First-principles data

With r2SCAN+U, we obtain for Ni₃PdO₄ in Pm3̄m, #221 an enthalpy of formation of -0.92 eV atom⁻¹.
Calculations on Na2LaBiTe4 in C2 with r2SCAN+rVV10 yield an enthalpy of formation of -1.12 eV atom⁻¹.
With r²SCAN, we obtain for ScZrAs in I4/mmm, #139 an enthalpy of formation of -1.05 eV atom⁻¹.
With HSE06, we obtain for TiB₄O₈ in I4̄2m, #121 an enthalpy of formation of -2.61 eV atom⁻¹.
Calculations on Cs₂Li₅Zn₂Cl₁₁ in R3, #146 with r²SCAN yield an enthalpy of formation of -1.91 eV atom⁻¹.
With r²SCAN, we obtain for LuB₃O₆ in R3, #146 an enthalpy of formation of -2.84 eV atom⁻¹.
Calculations on CsMnCu3As2 in P-3m1 with r2SCAN+rVV10 yield an enthalpy of formation of -0.27 eV atom⁻¹.
Calculations on BaCd₂O₃ in Pmmn, #59 with r²SCAN yield an enthalpy of formation of -1.77 eV atom⁻¹.
With r²SCAN, we obtain for TiCrH₄ in P4/mmm, #123 (treated as non-magnetic) an enthalpy of formation of -0.20 eV atom⁻¹.
Calculations on Na₂PtBi in P6₃/mmc, #194 with r²SCAN yield an enthalpy of formation of -0.34 eV atom⁻¹.
With r²SCAN, we obtain for Fe₂Pt in I4/mmm, #139 an enthalpy of formation of -0.20 eV atom⁻¹.
With r²SCAN, we obtain for Hg₃S₂Cl₂ in F222, #22 an enthalpy of formation of -0.51 eV atom⁻¹.
With r2SCAN+U, we obtain for K₃Mg₂Ti₂F₁₃ in I4/mmm, #139 an enthalpy of formation of -3.57 eV atom⁻¹.
Calculations on KF₃ in R3̄m, #166 with r2SCAN+rVV10 yield an enthalpy of formation of -1.61 eV atom⁻¹.
With r²SCAN, we obtain for LaMoO3 in Pnma an enthalpy of formation of -2.81 eV atom⁻¹.
Calculations on Gd7O3N5 in R3m with PBE yield an enthalpy of formation of -2.04 eV atom⁻¹.
Calculations on Ba(ClO₄)₂ in Fddd, #70 with r²SCAN yield an enthalpy of formation of -0.74 eV atom⁻¹. When Ba(ClO4)2 (phase not stated) is measured, the formation enthalpy is -806.7 kJ/mol (298 K).
Calculations on InClF₂ in P4₂/mnm, #136 with r2SCAN+rVV10 yield an enthalpy of formation of -2.37 eV atom⁻¹.
Calculations on Li₄Al₆O₉ in P3m1, #156 (treated as non-magnetic) with r²SCAN yield an enthalpy of formation of -2.73 eV atom⁻¹.
Calculations on In4Se3 in R-3m with r²SCAN yield an enthalpy of formation of -0.30 eV atom⁻¹.
Calculations on FeRuP in Pnma, #62 with r²SCAN yield an enthalpy of formation of -0.39 eV atom⁻¹.
With r²SCAN, we obtain for cubic Cu2Se in Fm-3m an enthalpy of formation of -0.03 eV atom⁻¹. As measured, Cu2Se (Fm-3m) has a formation enthalpy of -55 kJ/mol (α cubic).
Calculations on GeICl2 in C2/m with rev-vdW-DF2 yield an enthalpy of formation of -0.72 eV atom⁻¹.
With r2SCAN+U, we obtain for AgCoF₃ in C2/m, #12 an enthalpy of formation of -1.83 eV atom⁻¹.